Simulation summary

Task: estimate the HSE06 result for chlorine incorporated on the oxygen sublattice in Cd2ZnO3 (Imm2) (2b position, fractional coordinates 0, 0.5, 0.72) (remark: further charges may be stable).
Answer: E(0/+) - E_VBM 1.25 eV and E_CBM - E(0/+) 0.01 eV

Q: What does r2SCAN with HSE06 band edges give for Pm on Cd's site in AgCuCdSiSe4 (I-4) (remark: 4f levels left out)?
A: The E(0/+) - E_VBM is 1.36 eV and the E_CBM - E(0/+) is 0.01 eV.

Q: What does DD-RSH-CAM give for aluminum incorporated on the magnesium sublattice in Mg5ZnO6 (C2/m) (position 2a, x/a = 0, y/b = 0, z/c = 0)?
A: The E(0/+) - E_VBM is 7.40 eV and the E_CBM - E(0/+) is 0.04 eV.

Task: estimate the DD-RSH-CAM result for nitrogen incorporated on the selenium sublattice in Cu2HgSiSe4 (Pmn2_1) (position 2a, x/a = 0, y/b = 0.29, z/c = 0.84).
Answer: E(-/0) - E_VBM 0.78 eV and E_CBM - E(-/0) 0.67 eV